compound & symmetry & functional & energy of mixing ΔE$_{mix}$ (reference states: Mg$_{3}$ZnSe$_{4}$ and Mg$_{3}$ZnS$_{4}$, both in space group Cm) [meV/atom] \\
\hline
Mg$_{3}$ZnSeS$_{3}$ & Cm, monoclinic & PBE & -6.978 \\
Mg3ZnSe3S & Cm & r2SCAN & 7.559 \\